Simulation summary

a-InGaZnO (In:Ga:Zn = 1:3:2), In atom (bonded to 5 O at 2.05 to 2.28 Å), melt-quench model no. 1, without defects
functional: r²SCAN
remark: such values missed their lab check, which had only other elements; a learned potential made the glass
quadrupole coupling C_Q of ¹¹⁵In: -169 MHz
field-gradient asymmetry η: 0.53

wurtzite GaN with 4.17% B on the cation sublattice, (0001) epitaxial film, biaxial strain of 0%, alloy modelled by one Ga46B2N48 SQS, spatially uniform P reversal passing through hexagonal BN-like layers
functional: r²SCAN
remark: the same calculation in r2SCAN+rVV10 missed its lab check; real films switch at far lower fields
intrinsic coercive field from the path's steepest slope (forward): 41.5 MV/cm
intrinsic coercive field from the path's steepest slope (backward): 41.5 MV/cm

reaction 7 AlH3(N(CH3)3)(g) + TiF4(g) → Al3Ti(s) + 4 AlH2F(g) + 7 N(CH3)3(g) + 13/2 H2(g)
functional: ωB97M(2) with measured sublimation enthalpies and rev-vdW-DF2's formation energy of the solid
remark: the same calculation in ωB97M-V missed its lab check
reaction enthalpy at 298 K: 2.55 eV

amorphous SiO2 with 4.1 OH/nm², reaction Ru(tmm)(CO)3 → Ru(tmm)(CO)2* + CO (Ru(tmm)(CO)3 = tricarbonyl(trimethylenemethane)ruthenium) at a full inhibitor layer of butyltrihydroxysilane (bound by Si(nBu)(OH)3 + H* → SiC4H11O2* + H2O; 2.8 per nm²), A = 1.45 nm², P = 10 Pa
functional: transition-state theory on ωB97M-V//r2SCAN+rVV10
remark: not checked against measurements; from a constrained structure, not a true saddle; one patch of a glass that a learned potential made; the final products' energy is unknown; the slab has a lower form; with estimated vibrations
log10 of the net rate per site in s⁻¹, ignoring competing reactions (150 °C): -28.2
log10 of the net rate per site in s⁻¹, ignoring competing reactions (250 °C): -23.1
log10 of the net rate per site in s⁻¹, ignoring competing reactions (350 °C): -19.7

Mn-doped polar orthorhombic HfO2 (Pca2₁) with Mn on 3.12% of cation sites and charge-compensating vacancies on 1.56% of O sites, fully relaxed, single Hf31MnO63 SQS
functional: r2SCAN+rVV10
volume per cation site: 33.13 Å³
mean polar displacement of the anions from their fluorite sites: 0.277 Å
net spin moment of the cell (from a start with parallel spins): 5 μB

gas-phase DI process e⁻ + SnH2F → SnH2⁺ (weakly associated fragments) + F + 2e⁻
functional: ωB97M-V//ωB97X-D3(BJ)
remark: not checked against measurements
thermochemical threshold energy at 0 K: 11.59 eV

a-InGaZnO4 obtained at a quenching rate of 3 K ps⁻¹, O atom (neighbours Ga at 1.83 Å (which has 4 O), Zn at 1.92 Å (4 O), Zn at 1.93 Å (4 O)), melt-quench model no. 1, without defects, 1 eV smearing, energy calibration from the experimental ZnO peak position
functional: LAK with a full core hole on r2SCAN geometries
remark: not checked against measurements; a learned potential made the glass
peak cross-section of the O K-edge absorption (1st of 2 peaks): 1.20 Mb
peak cross-section of the O K-edge absorption (2nd of 2 peaks): 0.37 Mb

elemental silicon, Cr interstitial defect, q = +1, S = 5/2, without phonon–carrier scattering, n_def = 1×10²⁰ cm⁻³
functional: PBEsol (partly with r2SCAN force constants) + T-matrix and Boltzmann transport
remark: the same calculation in r2SCAN missed its lab check on dopants that give free carriers; leaves out scattering by the defect's spin or reorientation
mean phonon-defect scattering rate (1 THz): 0.14 ns⁻¹
mean phonon-defect scattering rate (1.5 THz): 0.96 ns⁻¹
mean phonon-defect scattering rate (2 THz): 4.8 ns⁻¹
mean phonon-defect scattering rate (3 THz): 100 ns⁻¹
mean phonon-defect scattering rate (4 THz): 83 ns⁻¹
mean phonon-defect scattering rate (6 THz): 150 ns⁻¹